Simulation summary

formula  symmetry  case  functional  remark  result
Ba2AuP  Fm-3m  +0.75% biaxial strain in the (111) plane  HISS+SOC  -  computed lowest direct bandgap 1.396 eV
cubic NaCs3Se  Pm-3m  -  PBEsol  -  computed electronic band gap 0.31 eV
orthorhombic Pt5Mg  Cmmm  -  MACE-MPA-0 (machine-learned potential)  -  enthalpy of formation -0.40 eV per atom
Ba2TiPtO6  Fm-3m  -  LDA  doubtful  reciprocal of the direction-averaged inverse hole effective mass 1.855 m0